First-principles data

Cr4Ge2CN [P-3m1, no. 164] by r²SCAN => elastic constant C11 266 GPa, elastic constant C12 135 GPa, elastic constant C13 90.2 GPa, elastic constant C33 260 GPa, elastic constant C44 106 GPa, elastic constant C14 3.8 GPa
intermetallic Au3InSn [Pmmn, no. 59] by r²SCAN => elastic constant C44 10.8 GPa, elastic constant C55 17.3 GPa, elastic constant C66 2.2 GPa
Ca4SiSb [P4/mmm] by r²SCAN => elastic constant C11 69.9 GPa, elastic constant C12 30.1 GPa, elastic constant C13 16.3 GPa, elastic constant C33 82.5 GPa, elastic constant C44 19.7 GPa, elastic constant C66 33.8 GPa
LiPuO2(AsO4) [P-1, no. 2] by r²SCAN => elastic constant C24 -6.2 GPa, elastic constant C25 -3.8 GPa, elastic constant C26 -0.3 GPa, elastic constant C34 -4.2 GPa, elastic constant C35 -13.6 GPa, elastic constant C36 -10.2 GPa